Compound  Functional  Remark  Static dielectric constant
Ge26Se64Sn10 glass  r²SCAN  a learned potential made the glass  11.0